r2SCAN+U+rVV10 run on Ta2MoO6 (P-31m, no. 162) finished: net moment = 0.00 μB per atom
r2SCAN run on KHfO(AsO4) (Pna21), (100) surface finished: surface energy = 1.01 J/m²
r2SCAN+rVV10 run on RbSbS3 (P21) finished: bulk modulus = 19 GPa
r2SCAN run on GdMg15PSe15 (I4mm, no. 107) finished: volume = 20.9 Å³ per atom
r2SCAN run on beta-ZrMo2O8(110) surface finished: ionization potential = 9.21 eV
HSE06 run on SrTa2O6 (I4/mmm, no. 139), element: Cu finished: mean binding energy of Cu in the voids = -1.87 eV, swelling on filling with Cu = 17.4 %, calculated band gap once filled with Cu = 0.87 eV
r2SCAN run on V3Co4Be7Si (Fm-3m, no. 225) finished: shear modulus = 139 GPa, Young's modulus = 336 GPa
r2SCAN run on ReAu5Bi3Sb9 (P-3), (10-11) surface finished: surface energy = 0.50 J/m²